First-principles data

A neutral native O interstitial (O_{i}) in BiRhBaO6 in P312 (27-atom cell) was studied in DFT-PBEsol, where its net spin magnetisation per cell equals 6 μ_B and its maximum site-projected spin moment equals 0.877 μ_B.
W4SiSe7 in Cm (far pair) was studied in r2SCAN+rVV10 (remark: doubtful: the moment doesn't fit the electron count, so bands are partly filled on this k-mesh), where its net spin magnetisation per cell equals 1.341 μ_B and its maximum site-projected spin moment equals 0.223 μ_B.
Within DFT-HSE06, Cu-site Ag (Ag_{Cu}) in Cr2CuO4 in I41/amd (1 in 4) (remark: doubtful) is found to have a net spin magnetisation per cell of 20 μ_B and a maximum site-projected spin moment of 2.843 μ_B.
Within DFT-r2SCAN, O-site N (N_{O}) (site 2 of 3) in VSrP2O8 in C2/m (1 in 24) (remark: doubtful: the cell isn't fully relaxed) is found to have a net spin magnetisation per cell of 4 μ_B and a maximum site-projected spin moment of 0.863 μ_B.
The neutral Mg vacancy (V_{Mg}) in ordered Mg0.25Cd0.5Zn0.25Se in P-42m (32-atom cell) was studied in DFT-HSE06 (remark: doubtful), where its net spin magnetisation per cell equals 0.250 μ_B and its maximum site-projected spin moment equals 0.034 μ_B.
Within optB88-vdW, Li-site Al (Al_{Li}) in LiNbO3-type TaLiO3 (1 in 8) (remark: doubtful: the moment doesn't fit the electron count, so bands are partly filled on this k-mesh) is found to have a net spin magnetisation per cell of 0.597 μ_B and a maximum site-projected spin moment of 0.104 μ_B.
Si-site Rh (Rh_{Si}) in ZrSiO4 in I41/amd (1 in 6) was studied in DFT (LDA), where its net spin magnetisation per cell equals 1 μ_B and its maximum site-projected spin moment equals 0.589 μ_B.
Within r2SCAN+rVV10, a neutral native N interstitial (N_{i}) in CoC6N6H3 in P-31m (32-atom cell) is found to have a net spin magnetisation per cell of 3 μ_B and a maximum site-projected spin moment of 2.703 μ_B.
Ba-site Gd (Gd_{Ba}) in W2Ba3O9 in R-3c (1 in 6) was studied in DFT-r2SCAN, where its net spin magnetisation per cell equals 6 μ_B and its maximum site-projected spin moment equals 6.887 μ_B.
Within optB88-vdW, the neutral As vacancy (V_{As}) (site 6 of 7) in Al4Ga3As7 in Cm (28-atom cell) (remark: doubtful) is found to have a net spin magnetisation per cell of 0.481 μ_B and a maximum site-projected spin moment of 0.137 μ_B.
Within DFT-r2SCAN, a substitutional Nb impurity (Nb_{Ni}) in Ni (1 in 27) (remark: doubtful) is found to have a net spin magnetisation per cell of 16.88 μ_B.
Ti-site vanadium in orthorhombic TiCaO3 (1 in 8) was studied in r2SCAN+D3(BJ), where its net spin magnetisation per cell equals 1 μ_B and its maximum site-projected spin moment equals 0.793 μ_B.
Within r2SCAN+D3(BJ)-ATM, O-site P (P_{O}) (site 1 of 2) in hexagonal TiBaO3 (1 in 18) (remark: doubtful: the moment doesn't fit the electron count, so bands are partly filled on this k-mesh) is found to have a net spin magnetisation per cell of 0.767 μ_B and a maximum site-projected spin moment of 0.393 μ_B.
Sc-site W (W_{Sc}) in CoSc in Pm-3m (1 in 16) was studied in DFT-r2SCAN (remark: doubtful: the moment doesn't fit the electron count, so bands are partly filled on this k-mesh), where its net spin magnetisation per cell equals 4.795 μ_B and its maximum site-projected spin moment equals 1.093 μ_B.
A neutral Sb vacancy in RbSbO2 in C2/c (32-atom cell) was studied in r2SCAN+D4, where its net spin magnetisation per cell equals 1 μ_B and its maximum site-projected spin moment equals 0.207 μ_B.
Ga-site Fe (Fe_{Ga}) in chalcopyrite GaAgSe2 (25% Fe) was studied in PBEsol+U, where its net spin magnetisation per cell equals 5 μ_B and its maximum site-projected spin moment equals 3.820 μ_B.
A neutral Ir-on-S antisite (Ir_{S}) (site 2 of 2) in IrCuS2 in P21/m (32-atom cell) was studied in DFT-r2SCAN, where its net spin magnetisation per cell equals 1 μ_B and its maximum site-projected spin moment equals 0.605 μ_B.
Se substituting for I (site 2 of 2) in SrI2 in R-3m (1 in 16) was studied in r2SCAN+D4, where its net spin magnetisation per cell equals 1 μ_B and its maximum site-projected spin moment equals 0.491 μ_B.
A neutral Ti-on-Fe antisite (Ti_{Fe}) in ordered TiFeRhGa0.5Al0.5 in P-4m2 (32-atom cell) was studied in DFT-r2SCAN (remark: doubtful: the moment doesn't fit the electron count, so bands are partly filled on this k-mesh), where its net spin magnetisation per cell equals 2.222 μ_B and its maximum site-projected spin moment equals 1.234 μ_B.
The neutral C vacancy (V_{C}) in Y4CSn2 in I4/mmm (35-atom cell) was studied in r2SCAN+D3(BJ) (remark: doubtful: the moment doesn't fit the electron count, so bands are partly filled on this k-mesh), where its net spin magnetisation per cell equals 1.07 μ_B and its maximum site-projected spin moment equals 0.070 μ_B.
Within HISS, Ni-site Fe (Fe_{Ni}) in Ni2GdO4 in I41/a (1 in 8) is found to have a net spin magnetisation per cell of 34 μ_B and a maximum site-projected spin moment of 6.942 μ_B.
Within DFT-r2SCAN, O-site H (H_{O}) (next to 2 Zr) in ordered PbZr0.5Ti0.5O3 in Cm (1 in 18) (remark: doubtful: two programs disagree under PBEsol) is found to have a net spin magnetisation per cell of 1 μ_B.
O-site N (N_{O}) (site 1 of 3) in ZnSiO3 in R3m (16.7% N) was studied in SCAN, where its net spin magnetisation per cell equals 1 μ_B and its maximum site-projected spin moment equals 0.569 μ_B.
Within MS0, a neutral Hg vacancy in HgB4O7 in Pmn21 (48-atom cell) is found to have a net spin magnetisation per cell of 1.999 μ_B and a maximum site-projected spin moment of 0.413 μ_B.